DFT results

Q: What does r2SCAN give for Mn$_{2}$NiZn (P4mm, No. 99)?
A: The electronic density of states at the Fermi level N(E$_{F}$) is 0.49 per eV per atom.

Task: estimate the r2SCAN result for Ti$_{6}$NbSn (Amm2, No. 38).
Answer: density of states at the Fermi level with spin-orbit coupling 0.81 per eV per atom